Computed values

CaF2 (Fm-3m), (311) surface, 11.5 Å film
functional: LDA
remark: doubtful: it includes the strain energy of another functional's geometry
surface energy: 1.22 J m-2
experimental value: CaF2 (fluorite, Fm-3m): surface energy = 0.45 J/m² (controlled cleavage)

CsRb4I5 (Immm)
functional: HSE06
calculated minimum direct band gap: 4.788 eV

monoclinic Sr4RhAg(001) (C2/c, no. 15), film 11.5 angstroms in thickness
functional: HSE06
DOS within ~0.2 eV of EF: 0.607 states/eV per atom

Sb2AsS2 (C2/m), Ta substituting for Sb (5-fold site), 1 in 12
functional: rVV10
DOS within ~0.4 eV of EF: 0.207 states/eV per atom